Computed values

θ-Al$_{2}$O$_{3}$ (space group C2/m), aluminum vacancy defect (Vac$_\text{Al}$), at the Al site with 4 O neighbors (average distance 1.77 Å), spin moment 1 μB in the -2 charge state and 0 μB in the -3 charge state by r2SCAN (remark: an unsure charge correction; such energies were too low in their lab check) → vertical luminescence energy for conduction-band electron capture, initial defect charge -2 2.61 eV, vertical absorption energy for exciting an electron from the defect at charge -3 to the conduction band 4.90 eV, photon energy of vertical emission on hole capture at charge -3, if radiative 0.66 eV, E$_{abs}$ for hole photoemission to the valence band from q = -2 (vertical) 2.96 eV
monoclinic HfO$_{2}$, carbon-vacancy pair (C$_\text{O}$–Vac$_\text{O}$), at O sites with 4 Hf neighbors (average 2.20 Å) and 3 Hf neighbors (average 2.08 Å), spin moment 1 μB in the +3 charge state and 0 μB in the +2 charge state, with the +3 charge state in a metastable structure by HSE06 (remark: it has rearranged away from the named sites; one charge is never the lowest (negative U); such energies were too low in their lab check) → vertical luminescence energy for conduction-band electron capture, initial defect charge +3 2.66 eV, vertical absorption energy for exciting an electron from the defect at charge +2 to the conduction band 4.73 eV